GaSe, sheet
functional: LAK
IP: 6.17 eV

Bi₂Te₃, freestanding sheet, two layers, parallel, Te over a deeper Te
functional: PBE+D3(BJ)
IP: 4.95 eV

CuI, freestanding sheet
functional: HSE03
IP: 5.42 eV

MoTe₂, freestanding sheet
functional: DFT (LDA)
IP: 5.09 eV